PBEsol gives CuZrHf in P4/nmm a ρλ perpendicular to the c-axis of 13.88 10⁻¹⁶ Ω m², a ν_H of 0.312, a longitudinal sound speed in the polycrystalline material of 4.418 km s⁻¹, a transverse sound velocity v_t of the polycrystalline aggregate of 2.309 km s⁻¹ and an elastic Debye temperature θ_D of 291.4 K. MS1 predicts that Zn2STe in C2 has an atomic volume of 24.0 Å3/atom. r²SCAN+D3(BJ) gives LaFBr2 in P6_3/mmc (at the lattice parameters of LaFI2) (remark: without LO-TO splitting) a highest Γ-point phonon frequency of 274 cm⁻¹. vdW-DF gives InLuP2O8 in I-4m2 an atomic volume of 12.0 Å3/atom.